{"formula": "Ni2HfMg", "sg": "P4/mmm", "xc": "r²SCAN", "states at the Fermi level per eV per atom of its element (Hf 5d)": 0.65, "states at the Fermi level per eV per atom of its element (Ni 3d)": 0.50}
{"formula": "Bi2PtBa", "sg": "Cmmm", "xc": "r²SCAN+rVV10", "states at the Fermi level per eV per atom of its element (Ba 5d)": 0.12, "states at the Fermi level per eV per atom of its element (Pt 5d)": 0.048, "states at the Fermi level per eV per atom of its element (Bi 6s)": 0.014, "states at the Fermi level per eV per atom of its element (Bi 6p)": 0.16}
{"formula": "Np3CeK3S8", "sg": "R-3m", "xc": "r²SCAN+rVV10", "states at the Fermi level per eV per atom of its element (Ce 5d)": 0.048, "states at the Fermi level per eV per atom of its element (Ce 4f)": 4.77, "states at the Fermi level per eV per atom of its element (Np 6d)": 0.057, "states at the Fermi level per eV per atom of its element (Np 5f)": 0.85, "states at the Fermi level per eV per atom of its element (S 3p)": 0.097}
{"formula": "LaCuSi", "sg": "Immm", "xc": "r²SCAN", "states at the Fermi level per eV per atom of its element (La 5d)": 0.58, "states at the Fermi level per eV per atom of its element (La 4f)": 0.041, "states at the Fermi level per eV per atom of its element (Cu 3d)": 0.063, "states at the Fermi level per eV per atom of its element (Si 3p)": 0.15}
{"formula": "LiCu3MnSe4", "sg": "P-43m", "xc": "r²SCAN", "states at the Fermi level per eV per atom of its element (Cu 3d)": 0.35, "states at the Fermi level per eV per atom of its element (Mn 3d)": 0.50, "states at the Fermi level per eV per atom of its element (Se 4p)": 0.49}
{"formula": "V4GeAsN2", "sg": "P-6m2", "xc": "r²SCAN", "states at the Fermi level per eV per atom of its element (V 3d)": 1.05, "states at the Fermi level per eV per atom of its element (Ge 4s)": 0.011, "states at the Fermi level per eV per atom of its element (Ge 4p)": 0.16, "states at the Fermi level per eV per atom of its element (As 4s)": 0.011, "states at the Fermi level per eV per atom of its element (As 4p)": 0.15, "states at the Fermi level per eV per atom of its element (N 2p)": 0.11}
{"formula": "AlIn2Mg", "sg": "P4mm", "xc": "r²SCAN", "states at the Fermi level per eV per atom of its element (In 5s)": 0.14, "states at the Fermi level per eV per atom of its element (In 5p)": 0.29, "states at the Fermi level per eV per atom of its element (Al 3p)": 0.38}
{"formula": "InTl4Y5", "sg": "P4/mmm", "xc": "r²SCAN", "states at the Fermi level per eV per atom of its element (Y 4d)": 0.87, "states at the Fermi level per eV per atom of its element (Tl 6s)": 0.060, "states at the Fermi level per eV per atom of its element (Tl 6p)": 0.27, "states at the Fermi level per eV per atom of its element (In 5s)": 0.049, "states at the Fermi level per eV per atom of its element (In 5p)": 0.21}
{"formula": "Ga4Ru3Co", "sg": "P4/mmm", "xc": "r²SCAN", "states at the Fermi level per eV per atom of its element (Co 3d)": 0.68, "states at the Fermi level per eV per atom of its element (Ru 4d)": 1.54, "states at the Fermi level per eV per atom of its element (Ga 4s)": 0.008, "states at the Fermi level per eV per atom of its element (Ga 4p)": 0.12}
{"formula": "RhPd6Pt", "sg": "P4/mmm", "xc": "r²SCAN", "states at the Fermi level per eV per atom of its element (Rh 4d)": 1.53, "states at the Fermi level per eV per atom of its element (Pd 4d)": 1.09, "states at the Fermi level per eV per atom of its element (Pt 5d)": 1.28}
{"formula": "Al4RhSc5", "sg": "P4/mmm", "xc": "r²SCAN", "states at the Fermi level per eV per atom of its element (Sc 3d)": 0.53, "states at the Fermi level per eV per atom of its element (Rh 4d)": 0.54, "states at the Fermi level per eV per atom of its element (Al 3p)": 0.14}
{"formula": "Ga2MgCa", "sg": "Pnma", "xc": "r²SCAN", "states at the Fermi level per eV per atom of its element (Ca 3d)": 0.39, "states at the Fermi level per eV per atom of its element (Ga 4s)": 0.037, "states at the Fermi level per eV per atom of its element (Ga 4p)": 0.47}
{"formula": "Ti2SrSb2O", "sg": "P4/mmm", "xc": "r²SCAN", "states at the Fermi level per eV per atom of its element (Sr 4d)": 0.031, "states at the Fermi level per eV per atom of its element (Ti 3d)": 0.14, "states at the Fermi level per eV per atom of its element (Sb 5s)": 0.001, "states at the Fermi level per eV per atom of its element (Sb 5p)": 0.13, "states at the Fermi level per eV per atom of its element (O 2p)": 0.015}
{"formula": "Al2PdZr6", "sg": "P-62m", "xc": "r²SCAN", "states at the Fermi level per eV per atom of its element (Zr 4d)": 1.11, "states at the Fermi level per eV per atom of its element (Pd 4d)": 0.15, "states at the Fermi level per eV per atom of its element (Al 3p)": 0.38}
{"formula": "MnMoHf", "sg": "Imma", "xc": "r²SCAN", "states at the Fermi level per eV per atom of its element (Hf 5d)": 0.53, "states at the Fermi level per eV per atom of its element (Mo 4d)": 0.50, "states at the Fermi level per eV per atom of its element (Mn 3d)": 0.53}
{"formula": "Bi5Pd3Sr2", "sg": "Cmc21", "xc": "r²SCAN+rVV10", "states at the Fermi level per eV per atom of its element (Sr 4d)": 0.23, "states at the Fermi level per eV per atom of its element (Pd 4d)": 0.18, "states at the Fermi level per eV per atom of its element (Bi 6s)": 0.043, "states at the Fermi level per eV per atom of its element (Bi 6p)": 0.39}
{"formula": "TiZrCN", "sg": "R3m", "xc": "r²SCAN", "states at the Fermi level per eV per atom of its element (Zr 4d)": 0.33, "states at the Fermi level per eV per atom of its element (Ti 3d)": 0.61, "states at the Fermi level per eV per atom of its element (C 2p)": 0.11, "states at the Fermi level per eV per atom of its element (N 2p)": 0.12}
{"formula": "Pt3Rh2V4", "sg": "C2/m", "xc": "r²SCAN", "states at the Fermi level per eV per atom of its element (V 3d)": 1.10, "states at the Fermi level per eV per atom of its element (Rh 4d)": 0.44, "states at the Fermi level per eV per atom of its element (Pt 5d)": 0.30}
{"formula": "SnPdCoTi", "sg": "I-4m2", "xc": "r²SCAN", "states at the Fermi level per eV per atom of its element (Ti 3d)": 0.66, "states at the Fermi level per eV per atom of its element (Co 3d)": 0.44, "states at the Fermi level per eV per atom of its element (Pd 4d)": 0.17, "states at the Fermi level per eV per atom of its element (Sn 5s)": 0.009, "states at the Fermi level per eV per atom of its element (Sn 5p)": 0.12}
{"formula": "Ni9CrGe2", "sg": "P4/mmm", "xc": "r²SCAN", "states at the Fermi level per eV per atom of its element (Cr 3d)": 0.97, "states at the Fermi level per eV per atom of its element (Ni 3d)": 0.69, "states at the Fermi level per eV per atom of its element (Ge 4s)": 0.023, "states at the Fermi level per eV per atom of its element (Ge 4p)": 0.14}
{"formula": "Bi2CuSr", "sg": "P4/nmm", "xc": "r²SCAN+rVV10", "states at the Fermi level per eV per atom of its element (Sr 4d)": 0.35, "states at the Fermi level per eV per atom of its element (Cu 3d)": 0.17, "states at the Fermi level per eV per atom of its element (Bi 6s)": 0.016, "states at the Fermi level per eV per atom of its element (Bi 6p)": 0.57}
{"formula": "ZnPt2Ba6", "sg": "P-31m", "xc": "r²SCAN", "states at the Fermi level per eV per atom of its element (Ba 5d)": 0.47, "states at the Fermi level per eV per atom of its element (Pt 5d)": 0.030, "states at the Fermi level per eV per atom of its element (Zn 3d)": 0.001}
{"formula": "GaNbTi2", "sg": "P4/mmm", "xc": "r²SCAN", "states at the Fermi level per eV per atom of its element (Ti 3d)": 1.20, "states at the Fermi level per eV per atom of its element (Nb 4d)": 1.10, "states at the Fermi level per eV per atom of its element (Ga 4s)": 0.016, "states at the Fermi level per eV per atom of its element (Ga 4p)": 0.52}
{"formula": "Gd", "sg": "Cmme", "xc": "r²SCAN", "states at the Fermi level per eV per atom of its element (Gd 5d)": 0.62, "states at the Fermi level per eV per atom of its element (Gd 4f)": 0.017}